Simulation summary

compound & symmetry & case & method & remark & result \\
\hline
a free-standing (110) film of 8 cation layers cut from monoclinic (P21/c) ZrO2 & - & with 1 NH3 taken up on each face per 39 Å² cell & r2SCAN on r2SCAN+rVV10 geometries & not checked against measurements & E_surf (mean of both faces, relative to the crystal and free NH3 at 0 K) 0.9 J m⁻²; energy with respect to the bulk monoclinic (P21/c) phase and isolated NH₃ at 0 K 279.3 meV per cation; reaction energy per NH₃ taken up by the bare film (negative if exothermic) -1.354 eV \\
CuAl & No. 12 & (111)-oriented surface, outer planes as cut: Cu/Al/Al/Cu2 at depths of 0.0/0.7/0.8/1.1 Å, axes: 12.1 × 4.1 × 6.9 Å & RPBE//rev-vdW-DF2 & not checked against measurements & E_surf 1.3 J m⁻² \\